Calculated properties

| Compound | Functional | Remark | Ea from the adsorbed reactant [eV] |
|---|---|---|---|
| the reaction cyclo[CCHCH(O)CHCH]* → cyclo[CCCH(O)CHCH]* + H* on Mo(321) | optB88-vdW//rev-vdW-DF2 | the same calculation in rev-vdW-DF2 missed its lab check | 0.37 |
| the reaction HCOO* → HCO* + O* on Ru(0001) | rev-vdW-DF2 | this method missed its lab check | 0.90 |